Simulation summary

GaAs (F-43m) with Cl on 3.12% of the As sites (6.9×10²⁰ cm⁻³), periodic array of neutral dopants, at the undoped r2SCAN lattice, site symmetry mm2; r²SCAN (remark: not checked against measurements); mean nearest-neighbor distance of Cl: 2.692 Å; shortest nearest-neighbor distance of Cl: 2.414 Å; longest nearest-neighbor distance of Cl: 2.971 Å; displacement of Cl from the lattice site: 0.98 Å; mean nearest-neighbor distance of the replaced atom in the undoped host: 2.454 Å; theoretical change in the band gap from the dopants' lattice strain alone: -0.015 eV
anatase-phase TiO2 (space group I41/amd) with 0.781% of the O atoms replaced by Cl (4.6×10²⁰ cm⁻³), periodic array of neutral dopants, at the undoped r2SCAN lattice, site symmetry m; r²SCAN (remark: not checked against measurements; another form is close in energy, and other methods may prefer it); mean nearest-neighbor distance of Cl: 2.373 Å; shortest nearest-neighbor distance of Cl: 2.313 Å; longest nearest-neighbor distance of Cl: 2.493 Å; displacement of Cl from the lattice site: 0.71 Å; mean nearest-neighbor distance of the replaced atom in the undoped host: 1.951 Å; mean linear lattice strain if the cell were freed: 0.135 %
Cl-doped 2H-MoSe2 (P63/mmc) with 1% of Se sites substituted (3.2×10²⁰ cm⁻³), bulk layered crystal, periodic array of neutral dopants, at the undoped r2SCAN+rVV10 lattice, site symmetry 3m; r2SCAN+rVV10 (remark: not checked against measurements; another form is close in energy, and other methods may prefer it); mean nearest-neighbor distance of Cl: 2.496 Å; displacement of Cl from the lattice site: 0.06 Å; magnetic moment per dopant: 0.11 μB; mean nearest-neighbor distance of the replaced atom in the undoped host: 2.530 Å